DFT results

Formula  Symmetry  System  Theory  Remark  Result
tantalum monocarbide  F-43m  -  LDA  -  density of states within about 0.2 eV of the Fermi level 0.367 states/eV per atom; mean Fermi velocity 6.863 10⁵ m/s
ZrHfCo4Si4 (010) surface  C2/m  film thickness 3.7 Å  PW91  -  density of states within about 0.2 eV of the Fermi level 0.864 states/eV per atom
NiNbSi (110) surface  F-43m  film thickness 4.0 Å  PBEsol  -  density of states within about 0.2 eV of the Fermi level 1.249 states/eV per atom
WRuN  P4/nmm  (100) surface, 5.7 Å film  vdW-DF-C09  doubtful: the cells may differ in a second way, such as a distortion that only some of them made, so their differences needn't come from the stated change  density of states within about 0.2 eV of the Fermi level 0.870 states/eV per atom
Ga2AsCl  Pmn21  -  LDA  doubtful  density of states within about 0.2 eV of the Fermi level 0.055 states/eV per atom
titanium digermanide  -  (010)-oriented film, ~11 Å thick  PBE  -  density of states within about 0.2 eV of the Fermi level 0.533 states/eV per atom
Sn2Co2Th  P4/nmm  -  PBEsol  -  density of states within about 0.2 eV of the Fermi level 0.897 states/eV per atom; spin polarisation near the Fermi level 2.71 %; largest spin moment on one atom 0.673 μB
rhodium silicide  P21/c  -  RPBE  -  density of states within about 0.2 eV of the Fermi level 0.098 states/eV per atom
Ti2CN (11-20) surface  R-3m  film thickness 4.5 Å  LDA  -  density of states within about 0.2 eV of the Fermi level 0.400 states/eV per atom
MnP-type nickel monosilicide (010) surface  -  film thickness 5.1 Å  PBE  -  density of states within about 0.2 eV of the Fermi level 0.419 states/eV per atom
IrTiO4 (100) surface  Cmmm  film thickness 6.4 Å  PBE  -  density of states within about 0.2 eV of the Fermi level 0.470 states/eV per atom
tetragonal WSi2  I4/mmm  (101) surface, 14.9 Å film  PBE  -  density of states within about 0.2 eV of the Fermi level 0.377 states/eV per atom
NiCoB  Ima2  -  r2SCAN  -  density of states within about 0.2 eV of the Fermi level 0.738 states/eV per atom; spin polarisation near the Fermi level -51.24 %; largest spin moment on one atom 1.269 μB
PdTiSi2 (010) surface  Pmn21  film thickness 11.4 Å  PBE+rVV10L  -  density of states within about 0.2 eV of the Fermi level 0.582 states/eV per atom
pyrite-type NiAs2  Pa-3  (001) surface, 5.8 Å film  r2SCAN  doubtful  density of states within about 0.2 eV of the Fermi level 0.160 states/eV per atom
V2Hf2CN3 (010) surface  C2/m  film thickness 4.6 Å  LDA  -  density of states within about 0.2 eV of the Fermi level 0.683 states/eV per atom